Computed values

Task: estimate the r²SCAN+rVV10 result for MeNH2 adsorbed on bare Ru(0001) (molecularly adsorbed at 0.99 per nm²).
Answer: shortest adsorbate–surface N–Ru distance 2.20 Å, largest Δd(C-N) on adsorption 0.014 Å, largest Δd(C-H) on adsorption -0.007 Å and largest Δd(N-H) on adsorption 0.005 Å

Q: What does r²SCAN+rVV10 give for HNMe2 adsorbed on bare RuAl(110) (coverage 1.00 per nm², intact)?
A: The shortest adsorbate–surface N–Ru distance is 2.25 Å and the largest Δd(C-N) on adsorption is 0.023 Å.